Simulation summary

r2SCAN+rVV10 shifted to the HSE06 gap run on C32H26N2 (P-1) finished: absorption threshold for vertical transitions at α = 1 μm⁻¹ = 3.20 eV, calculated absorption onset energy minus bandgap = 0.02 eV, absorption threshold for vertical transitions at α = 10 μm⁻¹ = 3.35 eV, linear absorption coefficient (direct transitions, 589 nm) = 0.00 per μm, maximum theoretical PV efficiency for a 0.5-micrometer-thick absorber (direct absorption only) = 2.2 %
r2SCAN meta-GGA run on Fe2 In5 Zr4 (P2/m, No. 10) finished: average Bader charge of Zr = 1.27 e, average Bader charge of Fe = -1.18 e, average Bader charge of In = -0.54 e
r2SCAN meta-GGA run on Au8 Ga2 Sn1 (C2/m, No. 12) finished: atomic volume = 19 Å^3/atom
r2SCAN+rVV10 run on I6 O1 Sr4 (P63mc, No. 186) finished: energy separation between the two highest valence bands = 0.01 eV
r2SCAN meta-GGA run on Al4 Ca1 Ir2 (Pnma, No. 62) finished: ε′(633 nm) = -9.6, ε_2 at 633 nm = 16
r2SCAN meta-GGA run on Fe2 Mo1 V1 (P4/mmm, No. 123) finished: absorption cross section per particle volume (C_abs/V) for a small sphere immersed in water, 400 to 700 nm = 11 μm²/μm³, absorption cross section per particle volume (C_abs/V) for a small sphere immersed in water, 700 to 1350 nm = 3.8 μm²/μm³
r2SCAN meta-GGA run on Cu1 Pd2 Sc3 (P-3m1, No. 164) finished: L* value = 70, CIELAB a* = 14, CIELAB b* (+ yellow, − blue) = 22, metric chroma C*_ab = 26
r2SCAN meta-GGA run on Pd8AsP2 (C2/m) finished: density of states at the Fermi level = 0.31 per eV per atom
HSE06 hybrid DFT run on SrYAgS3 (P21/m) finished: calculated minimum direct band gap = 1.99 eV, calculated band gap in the presence of spin-orbit coupling = 1.96 eV
r2SCAN meta-GGA run on CrAu4Zn3 (R-3m) finished: V_zz at the Cr nucleus = 0.63 ×10²¹ V/m², EFG asymmetry parameter η at the Cr site = 0.96, Cr quadrupolar coupling magnitude = 2.28 MHz, highest NQR transition frequency for Cr = 1.31 MHz
r2SCAN+rVV10 run on Cs2 Pr2 Te6 Th1 (C2/m, No. 12) finished: energy separation between the two highest valence bands = 0.00 eV
r2SCAN+rVV10 run on CrC3N3H6S6 (R-3, No. 148) finished: N_v at 300 K = 1.7e+20 per cm³, separation of the two highest valence bands in the VBM spin channel = 0.00 eV, E_VBM − E_VBM(opposite spin) = 0.53 eV
r2SCAN+rVV10 run on Ba4 Bi8 Zn3 (P-4m2, No. 115) finished: Fermi-level DOS including spin-orbit effects = 0.42 per eV per atom
r2SCAN meta-GGA run on La2 Sn3 Zn2 (Cmcm, No. 63) finished: La 5d projected DOS at the Fermi level (states/eV per La atom) = 0.30, La 4f projected DOS at the Fermi level (states/eV per La atom) = 0.071, Zn 3d projected DOS at the Fermi level (states/eV per Zn atom) = 0.005, Sn 5s projected DOS at the Fermi level (states/eV per Sn atom) = 0.020, Sn 5p projected DOS at the Fermi level (states/eV per Sn atom) = 0.18
r2SCAN meta-GGA run on Cr2 Ni6 Pd1 (C2/m, No. 12) finished: smallest nickel–nickel separation d_min = 2.43 Å, shortest Cr–Ni distance = 2.46 Å, shortest Ni–Pd distance = 2.55 Å
r2SCAN+rVV10 shifted to the HSE06 gap run on Bi1 Cu2 Ga1 Se4 (I-42m, No. 121) finished: refractive index extrapolated to infinite wavelength = 3.08, clamped-ion dielectric permittivity ε(∞) = 9.51, n(589 nm) = 3.82, birefringence Δn at long wavelengths = 0.114, birefringence at 589 nm = 0.463, absorption threshold for vertical transitions at α = 1 μm⁻¹ = 1.69 eV